Within vdW-DF-cx, Rh₃Te₄ in P6₃/mmc, No. 194 is found to have a net magnetic moment μ of 0.00 μB per atom.
Na2Ca5Si4S8 in P-3m1 was studied in r2SCAN+rVV10, where its net magnetic moment μ equals 0.00 μB per atom.
RbVTeO₆ in Ima2, No. 46 was studied in r2SCAN+U, where its net magnetic moment μ equals 0.00 μB per atom.
Within DFT (r2SCAN), AlB2-type CaGa₂ is found to have a net magnetic moment μ of 0.00 μB per atom.
Within HSE06+D3, TlAg2NbSe4 in I-42m is found to have a net magnetic moment μ of 0.00 μB per atom.
BaAuSbTe₃ in P2₁/c, No. 14 was studied in DFT (r2SCAN), where its net magnetic moment μ equals 0.00 μB per atom.
Ti2SnO6 in Pbcn was studied in DFT (r2SCAN), where its net magnetic moment μ equals 0.00 μB per atom.
Ca2Mg2Cu3Zn12 in R-3m was studied in DFT (r2SCAN), where its net magnetic moment μ equals 0.00 μB per atom.